First-principles data

With rev-vdW-DF2, we obtain for tmm adsorbed on Al-terminated RuAl(100) (tmm: trimethylenemethane) (remark: this method missed its lab check) a formation energy ΔE_f with respect to gaseous CH4 and H2 of 2.56 eV.

Calculations on Ti(CH3C(CH2)CH3)(N(CH3)2)2Cl adsorbed on Al-terminated γ-TiAl(110) with RPBE//rev-vdW-DF2 (remark: the same calculation in rev-vdW-DF2 missed its lab check; some starts fell apart, so it may be short-lived) yield a reaction energy of formation from solid titanium and the gases CH4, NH3, HCl and H2 of 6.60 eV.

With rev-vdW-DF2, we obtain for CH2C adsorbed on Si-terminated hexagonal MoSi2(10-11) (remark: this method missed its lab check) a formation energy ΔE_f with respect to gaseous CH4 and H2 of 1.91 eV.

Calculations on amorphous indium gallium oxide (2:1 In:Ga) with one O replaced by N (averaged over 3 sites with the defect anion coordinated by 1 In and 2 Ga, E_F at the CBM, referenced to ½N2 and ½O2) with HSE06 (remark: a learned potential made the glass; not checked against measurements, and a related check on crystals missed; a single hole may be bound too weakly) yield a formation energy in charge state 0 of 4.70 eV.

With rev-vdW-DF2, we obtain for SiCl2CH3* on mixed Ru/Si-terminated RuSi(110) (CsCl structure) (remark: this method missed its lab check) a formation energy (gas-phase reference states: CH4, SiH4, HCl, H2) of -2.92 eV.

With r2SCAN+rVV10//rev-vdW-DF2, we obtain for N(CH3)2* on Al-terminated θ-CuAl2(001) (remark: the same calculation in rev-vdW-DF2 missed its lab check) a formation energy taking CH4(g), NH3(g) and H2(g) as reference states of 0.89 eV.

With optB88-vdW//rev-vdW-DF2, we obtain for Ti(CH3CH(CH3)OH)(CH3CH(CH3)O)2N adsorbed on N/Ti-terminated TiN(100) (remark: the same calculation in rev-vdW-DF2 missed its lab check) a reaction energy of formation from solid titanium and the gases CH4, H2O, NH3 and H2 of 0.26 eV.

With RPBE//rev-vdW-DF2, we obtain for Co(0001) with adsorbed CH3CO (remark: the same calculation in rev-vdW-DF2 missed its lab check) a formation energy taking CH4(g), H2O(g) and H2(g) as reference states of 2.83 eV.